Simulation summary

[r2SCAN meta-GGA] GaAlIn2Sc4N8 (space group No. 42): energy of mixing ΔE_mix (reference states: Sc2InAlN4 and Sc2InGaN4, both in space group Pmm2) = -1.671 meV/atom